compound & functional & Sn-Cl distance (reacting bond in the first reactant) [Å] & Sn-Cl Mayer bond order (reacting bond in the first reactant) & Hirshfeld charge on the Sn in the first reactant [e] & H-N distance (reacting bond in the second reactant) [Å] & H-N Mayer bond order (reacting bond in the second reactant) \\
\hline
gas-phase conversion of SnCl4 to Sn(NH2NH)Cl3 via protonolysis by N2H4 with release of HCl & ωB97X-D3(BJ) & 2.28 & 1.04 & 0.56 & 1.02 & 0.99 \\